| crystal | system | theory | remark | Gibbs free energy rise ΔG (25 °C, between the two barrier-defining points of ωB97M-V) [kJ mol⁻¹] |
|---|---|---|---|---|
| GeH(GeH3)2-H + HO2⁻ reaction (aqueous Ge–H oxidation, Ge cluster model) | oxidation by a one-step mechanism, 1 mol dm⁻³ etchant, 2 explicit water molecules added | B3LYP-D4/C-PCM | this method missed its lab check; B3LYP-D4 and ωB97M-V disagree, so the saddle may be misplaced; ωB97M-V's barriers for Ge and SiGe are far above those from measured etch rates | 109.3 |
| Ti–O bond cleavage by F⁻ in the titanium silicate cluster model Ti(OH)3-OSi(OH)3 in aqueous solution | 3 additional explicit waters, etchant concentration 1 mol/L, via initial coordination of the entering group to the metal | B3LYP-D4/C-PCM | this method missed its lab check; the metal has fewer neighbors than in many solids, so may react far more easily than its film; the metal may hold too few waters; ωB97M-V's barriers on metals are below measured ones; forms with a further bridge, which can be much lower, were left out | 44.1 |
| hydrolytic cleavage of the silicon–oxygen bond of the SiO2 model compound Si(OH)3-OSi(OH)3 facilitated by aqueous H3PO4 | extra explicit waters: 3, etchant: 1 M, mechanism: associative | B3LYP-D4/C-PCM | this method missed its lab check; a lower path may exist | 88.3 |
| hydrolytic Si–O cleavage facilitated by aqueous ethylenediamine in a Si(OSiH3)2F-OSiH3 cluster representing SiO2 | extra explicit waters: 3, etchant: 1 M, mechanism: associative | B3LYP-D4/C-PCM | this method missed its lab check | 32.2 |
| the aqueous cleavage of the Si-Sn bond of Si(OH)3-SnH3 (a cluster model of SiGeSn) by HF2⁻ | 3 further explicit waters, etchant at 1 mol/L, associative path | B3LYP-D4/C-PCM | this method missed its lab check | 52.8 |
| F⁻-induced Si–O bond scission in Si(CH3)2F–OSiH3 (low-k SiCOH cluster model) in aqueous solution | extra explicit waters: 3, etchant: 1 M, mechanism: associative | B3LYP-D4/C-PCM | this method missed its lab check | 85.5 |
| the aqueous cleavage of the Si-Br bond of Si(SiH3)3-Br (a cluster model of silicon after a halogen's etch) by H3PO4 | 3 further explicit waters, etchant at 1 mol/L, associative path | B3LYP-D4/C-PCM | this method missed its lab check; rough, as its top isn't a saddle | 47.9 |
| Zr–O bond cleavage in ZrF3-OZr(OH)3 (a cluster model of ZrO2) by H3PO4 in aqueous solution | 3 additional explicit waters, etchant concentration 1 mol/L, via initial coordination of the entering group to the metal | B3LYP-D4/C-PCM | this method missed its lab check; the metal has fewer neighbors than in many solids, so may react far more easily than its film; the metal may hold too few waters; ωB97M-V's barriers on metals are below measured ones; forms with a further bridge, which can be much lower, were left out | 46.9 |
| the aqueous cleavage of the Si-O bond of Si(OH)F2-OSi(OH)3 (a cluster model of SiO2) by HF2⁻ | 3 further explicit waters, etchant at 1 mol/L, associative path | B3LYP-D4/C-PCM | this method missed its lab check | 48.2 |
| aqueous cleavage of the In-O bond of In(OH)2(H2O)-OZn(OH)(H2O)2 (a cluster model of an oxide of In, Ga, Zn or Sn, such as IGZO or ITO) by HF2⁻ | 3 additional explicit waters, etchant concentration 1 mol/L, via initial coordination of the entering group to the metal | B3LYP-D4/C-PCM | this method missed its lab check; the metal has fewer neighbors than in many solids, so may react far more easily than its film; the metal may hold too few waters; ωB97M-V's barriers on metals are below measured ones; forms with a further bridge, which can be much lower, were left out | 25.4 |
| the aqueous cleavage of the Si-O bond of SiF3-OSiH3 (a cluster model of SiO2) by HF with HCl | 3 further explicit waters, etchant at 1 mol/L, its parts already together, associative path | B3LYP-D4/C-PCM | this method missed its lab check | 54.9 |
| Ge–H cleavage of GeH(GeH3)2-H by OH⁻ (germanium cluster model, aqueous) | microsolvated by 4 additional H2O, c(etchant) = 1 mol/L, direct path without an adduct | B3LYP-D4/C-PCM | this method missed its lab check; ωB97M-V's barriers for Ge and SiGe are far above those from measured etch rates | 124.1 |
| the aqueous cleavage of the Ge-O bond of GeCl2(OH)-OGeH3 (a cluster model of GeO2) by HCl | 3 further explicit waters, etchant at 1 mol/L, its parts already together, associative path | B3LYP-D4/C-PCM | this method missed its lab check | 38.7 |
| Zr–O bond cleavage in Zr(OH)3-OZr(OH)3 (a cluster model of ZrO2) by H2SO4 in aqueous solution | 3 more waters included explicitly, 1 mol dm⁻³ etchant with its components already associated, metal first takes up the new ligand | B3LYP-D4/C-PCM | this method missed its lab check; the metal has fewer neighbors than in many solids, so may react far more easily than its film; the metal may hold too few waters; ωB97M-V's barriers on metals are below measured ones; forms with a further bridge, which can be much lower, were left out | 49.8 |
| Si–O bond cleavage in Si(OH)3-OSi(OH)3 (a cluster model of SiO2) by F⁻ in aqueous solution | extra explicit waters: 4, etchant: 1 M, mechanism: associative | B3LYP-D4/C-PCM | this method missed its lab check | 75.9 |
| the aqueous cleavage of the In-N bond of [In(OH)3-NH2]⁻ (a cluster model of InN in an alkali) by HF with H3O⁺ | 3 further explicit waters, etchant at 1 mol/L, its parts already together, a path on which the metal first binds the new group | B3LYP-D4/C-PCM | this method missed its lab check; the metal has fewer neighbors than in many solids, so may react far more easily than its film; the metal may hold too few waters; ωB97M-V's barriers on metals are below measured ones | 50.0 |